Computed values

The Ga_{Ge} defect (site 3 of 5) in ordered Sn₀.₃₇₅Ge₀.₃₁₂₅Si₀.₃₁₂₅ in P3m1, no. 156 (1 out of 15) was studied in r²SCAN, where its substitutional energy equals 0.09 eV.
Within PBEsol, the Cr_{V} defect in Nb₇V in I4/mmm, no. 139 (1 out of 4) is found to have an electronic DOS in a window of about ±0.4 eV centered on the Fermi energy of 1.393 states/eV per atom.
Within r²SCAN, Ti6Ge2Pt in P-62m is found to have an a-axis length of 7.190 angstrom, a unit cell dimension c of 3.301 angstrom, a crystallographic density D_x of 7.051 g/cc, a mean nearest-neighbour distance of 2.631 angstrom and a mean Ge–neighbor distance (9 nearest neighbors) of 2.711 angstrom.
Within r²SCAN, a (100)-oriented surface of Ca₃Ag₂F₈ in P2/m, no. 10 (film 13.3 angstroms in thickness) is found to have an IP of 5.72 eV.
The Sn_{Zn} defect in wurtz-stannite copper zinc silicon sulfide (1 out of 4) was studied in LDA (remark: doubtful: it includes the strain energy of another functional's geometry), where its substitutional energy equals 1.53 eV.
A (110)-oriented surface of SrAg₃Ga₂ in C2/m, no. 12 (film 4.1 angstroms in thickness) was studied in PET-MAD-S 1.6 (machine-learned potential), where its surface energy per unit area equals 0.91 J/m^2.
The neutral V_{S} defect (site 2 of 5) in HfSn₃S₅Se₃ in Pm, no. 6 (relative to the pure elements, supercell of 36 atoms) was studied in r²SCAN+D3(BJ), where its ΔE_f equals 3.08 eV.
The Zn_{Fe} defect in Zr₃Fe in P4/mmm, no. 123 (1 out of 8) was studied in LDA (remark: doubtful: it includes the strain energy of another functional's geometry), where its substitutional energy equals -0.26 eV.
Within r²SCAN, the neutral Au_{Sn} defect (4-fold site) in Pd₆AuSn₁₂ in R3̄, no. 148 (relative to the pure elements, supercell of 38 atoms) (remark: doubtful) is found to have a ΔE_f of 0.31 eV.
A (001)-oriented surface of Au₆Ag₅Cu in Immm, no. 71 (film 12.1 angstroms in thickness) was studied in LDA, where its vacuum work function equals 4.88 eV.
The neutral Au_{Li} defect (next to 4 Ge and 4 Li) in Li₂AuGe in F4̄3m, no. 216 (32-atom simulation cell) was studied in r²SCAN, where its average outward breathing displacement of the defect's nearest neighbours equals -0.002 angstrom and its maximum host-atom displacement equals 0.087 angstrom.
Within WC, Ce₂Pd₂Pb in P4/mbm, no. 127 is found to have an electronic DOS in a window of about ±0.2 eV centered on the Fermi energy of 2.832 states/eV per atom.
Within PBEsol, a (101̄0)-oriented surface of Nb₂NiAl₃ in P6₃/mmc, no. 194 (film 8.9 angstroms in thickness) is found to have a vacuum work function of 4.13 eV.
Zn7Ga3 in P-1 was studied in HSE06, where its computed E_g equals 0.00 eV.
A (010)-oriented surface of PdAg₄Sn in C2/m, no. 12 (film 4.3 angstroms in thickness) was studied in HSE06, where its vacuum work function equals 4.21 eV.
Within r²SCAN, a (100)-oriented surface of CuIn₂AsTe₂ in I4̄m2, no. 119 (film 6.5 angstroms in thickness) (remark: doubtful) is found to have a vacuum work function of 4.52 eV.
Within r²SCAN, a (100)-oriented surface of CaCuSn in P4/nmm, no. 129 (film 6.7 angstroms in thickness) is found to have a surface energy per unit area of 0.90 J/m^2.
Within rev-vdW-DF2, a (001)-oriented surface of Au₅Ag₂ in C2/c, no. 15 (film 7.5 angstroms in thickness) is found to have an electronic DOS in a window of about ±0.2 eV centered on the Fermi energy of 0.312 states/eV per atom.
CaVAs₂O₈ in C2/m, no. 12 was studied in PBEsol, where its atomic volume equals 12.7 A^3/atom.
The neutral Sᵢ defect in RbFeS₂O₈ in P3̄, no. 147 (36-atom simulation cell) was studied in HSE06 (remark: not the ground state), where its maximum host-atom displacement equals 1.306 angstrom.
A (110)-oriented surface of K₃In₂Br₅ in I4/mmm, no. 139 (film 13.0 angstroms in thickness) was studied in HSEsol, where its computed E_g (direct) equals 3.175 eV.
Within PBEsol+D3(BJ), the Ge_{P} defect (site 3 of 8) in In₂GaAlP₄ in Pm, no. 6 (1 out of 16) (remark: doubtful) is found to have a total spin moment m_s of the cell of 0.356 μB and a largest local spin magnetic moment μ_spin of 0.110 μB.
Within DD-r²SCANH, the Ba_{K} defect in K₂B₂S₇ in P1̄, no. 2 (1 out of 8) is found to have a computed largest spacing between adjacent energy levels near the Fermi level of 2.726 eV, a computed E_gap (HOMO-LUMO) of 2.726 eV, a total spin moment m_s of the cell of 1 μB and a largest local spin magnetic moment μ_spin of 0.260 μB.
Within SOGGA, the (010) surface of Sc3GeTe2 in C2/c (12.0 Å film) is found to have an electronic DOS in a window of about ±0.2 eV centered on the Fermi energy of 0.671 states/eV per atom.